Calculations on the recoil ejection of Si(OH) from the surface of Si(111), with one OH on each top Si atom (1.15 nm² cell, 0 K, initial velocity along the outward normal given to the whole Si(OH) unit, which is anchored by 3 Si-Si bonds and whose Si sits 2.15 Å below the top atom) with r2SCAN molecular dynamics (remark: not checked against measurements) yield an outward kinetic energy left to the Si(OH) once it has escaped (estimated after a recoil of 7.871 eV) of 0.41 eV and an outward kinetic energy left to the Si(OH) once it has escaped (estimated after a recoil of 8.853 eV) of 1.51 eV.